Sc3Ru2Pt in P4/mmm
functional: DFT (PBEsol)
volume per atom: 16.3 Å³/atom

Mg₅HfAu₆ in C2/m
functional: r2SCAN meta-GGA
volume per atom: 18.0 Å³/atom

Zn₂CdHgTe₂Se₂ in C2
functional: Stillinger-Weber (force field)
volume per atom: 28.0 Å³/atom

Ti₃B₄ in Immm
functional: PET-OMAD-S (machine-learned potential)
volume per atom: 9.5 Å³/atom